Calculated properties

compound	system	theory	remark	result
a-In-Zn-O (cation ratio In:Zn = 2:1)	O atom (neighbours In at 2.11 Å (which has 5 O), In at 2.16 Å (5 O), In at 2.19 Å (6 O), In at 2.31 Å (6 O); 2.42 Å from the defect) at an O vacancy (charge 0; the missing O was bonded to 4 In; nearest metals In at 2.0 Å, In at 2.0 Å, In at 2.5 Å, In at 2.6 Å and In at 3.3 Å)	DFT-r2SCAN	such values missed their lab check; a learned potential made the glass; it may ionize in a larger cell; includes a lasting rearrangement of the glass; the sign means little, as η is near 1	quadrupole coupling C_Q of ¹⁷O -2.55 MHz; field-gradient asymmetry η 0.90
amorphous mixed oxide of indium, gallium and zinc in the atomic proportions 1:3:2	O atom (bonded to 1 Ga and 3 Zn; 3.22 Å from the defect) at interstitial H (charge -1; as a hydroxyl; nearest metals Ga at 2.5 Å, Zn at 2.5 Å, Zn at 2.6 Å, Ga at 2.7 Å and In at 2.9 Å)	LAK on r2SCAN geometries	such values missed their lab check; a learned potential made the glass; metals trap two of the electrons, and in HSE06 such forms are almost never as stable as charge +1; includes a lasting rearrangement of the glass	quadrupole coupling C_Q of ¹⁷O -2.51 MHz
O vacancy near the interface of HfO2/SiO2 on Si(001) (model 2)	1.0 Å into amorphous SiO2 from interface 3 (second SiO2/HfO2 interface), site bonded to 2 Si	HISS	one site in one model; one charge is only metastable; not converged with the cell's size; the same calculation in HSE06 missed its lab check	transition level above valence band of Si (+2/0) -0.01 eV
Mo(NH2)I4* decomposition to Mo(NH)I4* + H* over Mo/N-terminated β-Mo2N(001)	-	harmonic transition-state theory on RPBE//rev-vdW-DF2	close to its periodic image, so may depend on the cell's size	log10 of the forward rate constant in s⁻¹ (200 °C) 1.3; log10 of the forward rate constant in s⁻¹ (300 °C) 3.5; log10 of the forward rate constant in s⁻¹ (400 °C) 5.0